First-principles data

a-InGaZnO4 at a low density of 5.24 g/cm³, O atom (bonded to 1 In and 3 Zn; 2.69 Å from the defect) at an O vacancy holding one H (charge +1; as H on metal; the missing O was bonded to 1 In, 1 Ga and 1 Zn; nearest metals Ga at 1.6 Å, Zn at 2.1 Å, In at 2.5 Å, Zn at 3.0 Å and In at 3.6 Å) / HSE06 on r²SCAN geometries (remark: such values missed their lab check; a learned potential made the glass) / ¹⁷O C_Q: 2.83 MHz